DFT results

DFT (PBE) run on Cu2MnSnSe2S2 (space group Fmm2, No. 42), (1+1) SL finished: density of states within about 0.4 eV of the Fermi level = 0.200 states/eV per atom, spin polarisation near the Fermi level = 11.37 %, largest spin moment on one atom = 4.114 μB
DFT (PBE) run on TmFe2Si2 (space group I4/mmm, No. 139) (remark: doubtful) finished: density of states within about 0.4 eV of the Fermi level = 1.893 states/eV per atom, spin polarisation near the Fermi level = -46.46 %
WC run on ordered Ta0.5Nb0.5Sb2 (space group P2/m, No. 10), (1+1) SL finished: density of states within about 0.4 eV of the Fermi level = 0.223 states/eV per atom
DFT (PBEsol) run on ordered Ba0.5Sr0.5Al4 (space group P4/mmm, No. 123), (1+1) SL finished: density of states within about 0.4 eV of the Fermi level = 0.277 states/eV per atom
r2SCAN meta-GGA run on WGeSi (space group Cmcm) finished: density of states within about 0.4 eV of the Fermi level = 0.147 states/eV per atom
DFT-LDA run on BAlSb2 (space group P3m1, No. 156) finished: density of states within about 0.4 eV of the Fermi level = 0.103 states/eV per atom
DFT (PBE) run on HfNbVTiSi8 (space group Cm, No. 8), (1+1) SL finished: density of states within about 0.4 eV of the Fermi level = 0.453 states/eV per atom
SCAN run on HfGe (space group P63/mmc, No. 194) finished: density of states within about 0.4 eV of the Fermi level = 0.306 states/eV per atom
r2SCAN meta-GGA run on TiFeSn (space group F-43m, No. 216) (remark: doubtful) finished: density of states within about 0.4 eV of the Fermi level = 0.599 states/eV per atom, spin polarisation near the Fermi level = -17.38 %, largest spin moment on one atom = 2.350 μB
rSCAN run on TaSnS2 (space group P63/mmc) finished: density of states within about 0.4 eV of the Fermi level = 0.274 states/eV per atom
DFT (PBE) run on MgPtTlSi (space group P63mc, No. 186) finished: density of states within about 0.4 eV of the Fermi level = 0.332 states/eV per atom
PBE+D3(BJ) run on ordered ReMoSSe2.5Te0.5 (space group P3m1, No. 156), (4+4) SL finished: density of states within about 0.4 eV of the Fermi level = 0.432 states/eV per atom